According to ωB97X-D3(BJ), gaseous ScH⁻ (doublet, anion of: scandium monohydride) has a Sc–H interatomic distance of 1.977 Å.
At the ωB97X-D3(BJ) level, gaseous ScH(vinyl)2 (name: hydridodivinylscandium) shows a r(Sc-H) (center to ligand) of 1.840 Å, a r(Sc-C) (center to ligand) of 2.132 Å, a ∠C–Sc–C of 122 ° and a θ_C-Sc-H of 119 °.
According to ωB97X-D3(BJ), gaseous ScH3⁻ (doublet, anion of: scandium trihydride) has a r(Sc-H) (center to ligand) of 1.965 Å and a ∠H–Sc–H of 120 °.